First-principles data

Crystal, Symmetry, Theory, Remark, Result
orthorhombic Zn₂GeO₄, Imma, HSE06, -, frequency of the lowest Γ-point optical mode (negative values denote imaginary frequencies) 95.60 1/cm
rhombohedral Ca₂In₄S₇O, R3m, HSE06, -, electron effective mass m* 0.28 m_0
InGa2AlP4, C2/m, PBEsol, -, atomic volume 17.5 Å³/atom
monoclinic ordered TiSi₀.₅Ge₀.₅, P2/m, LDA (VWN), doubtful, avg. Fermi velocity vF 3.329 10⁵ m/s